Computed values

LDA gives GaAlSTeSe (space group P1, No. 1) a heat of formation of -0.67 eV/atom.